1. freestanding ZrO2 membrane with (201) faces and 3 cation layers, derived from the antipolar orthorhombic Pbca polymorph, indexed on a 10.1 × 5.3 × 5.1 Å cell, bare: r2SCAN+rVV10 (remark: this method missed its lab check; the film left that phase as it relaxed, and what it became depends on the search) change from the bulk in the spacing between cation layers 1 and 2 (counted from the surface, mean of both faces) -8.1 %
2. slab model of the monoclinic Hf0.5Zr0.5O2 (-111) surface (P21/c, free-standing, 8 cation layers), Hf and Zr in alternate planes, with 4 × (O replaced by 2 F) on each face per 44 Å² cell: r2SCAN+rVV10 (remark: not checked against measurements) change from the bulk in the spacing between cation layers 1 and 2 (counted from the face with the higher vacuum level) 3.9 %, change from the bulk in the spacing between cation layers 2 and 3 (counted from the face with the higher vacuum level) -0.1 %, change from the bulk in the spacing between cation layers 3 and 4 (counted from the face with the higher vacuum level) 0.1 %, change from the bulk in the spacing between cation layers 4 and 5 (counted from the face with the higher vacuum level) 0.0 %, change from the bulk in the spacing between cation layers 5 and 6 (counted from the face with the higher vacuum level) 0.1 %, change from the bulk in the spacing between cation layers 6 and 7 (counted from the face with the higher vacuum level) 0.1 %
3. vacuum-separated HfO2 (101) slab containing 7 cation planes and constructed from the nonpolar orthorhombic structure (space group Pbcn), indexed on a 4.9 × 5.7 × 5.2 Å cell, bare: r2SCAN+rVV10 (remark: this method missed its lab check) change from the bulk in the spacing between cation layers 1 and 2 (counted from the face with the higher vacuum level) -31.8 %, change from the bulk in the spacing between cation layers 2 and 3 (counted from the face with the higher vacuum level) 16.0 %, change from the bulk in the spacing between cation layers 3 and 4 (counted from the face with the higher vacuum level) -3.7 %, change from the bulk in the spacing between cation layers 4 and 5 (counted from the face with the higher vacuum level) -1.4 %, change from the bulk in the spacing between cation layers 5 and 6 (counted from the face with the higher vacuum level) 11.0 %, change from the bulk in the spacing between cation layers 6 and 7 (counted from the face with the higher vacuum level) -20.9 %